Calculated properties

compound & space group & case & theory & result \\
\hline
ZnIn2Te2Se2 & C2 & - & SevenNet-0 (machine-learned potential) & formation energy -0.51 eV per atom \\
Zn$_3$Cd$_2$SSe$_4$ & No. 160 & -1.5% (11$\bar{2}$0) biaxial strain & Stillinger-Weber (force field) & E$_{strain}$ 4.211 meV atom⁻¹; mean biaxial stress (tension positive) -1.881 GPa \\
Lu$_2$Ba$_3$O$_7$ & No. 139 & external pressure of 12 GPa & GGA-PBEsol & V/N 14.9 Å³/atom \\
Pt$_2$Tl$_4$S$_2$TeSe & No. 8 & at the lattice parameters of Cs$_4$Pt$_2$S$_2$TeSe & GGA-PBEsol & electronic DOS in a window of about ±0.2 eV centered on the Fermi energy 0.119 states/eV per atom \\